{"compound": "Cd2Sn7Te10", "space_group": "P-3m1, #164", "method": "r²SCAN", "average volume per atom [Å³ per atom]": 33.2}